TaCl5 on H-terminated Si(110), all top-layer Si dangling bonds capped by H, adsorbed as the whole molecule, 0.80 per square nanometre by HSE06-D3//r²SCAN+rVV10 (remark: not checked against measurements) => E_ads (negative for stable adsorption) -0.67 eV
PH3 on alpha-cristobalite SiO2(101) bearing 4.9 surface F per nm², adsorbed as the whole molecule, 0.61 per square nanometre by ωB97M-V//r²SCAN+rVV10 (remark: not checked against measurements) => E_ads (negative for stable adsorption) -0.26 eV